Computed values

crystal & symmetry & system & method & lattice parameter a [angstrom] & unit cell dimension c [angstrom] & average of the 6 shortest interatomic distances from the doping site [angstrom] & relative change in mean atomic volume [%] \\
\hline
MgPbO$_{3}$ & R3c, rhombohedral & Mg-site Ag, doped with 12.5% silver & PBEsol & 5.445 & 14.42 & 2.241 & 1.888 \\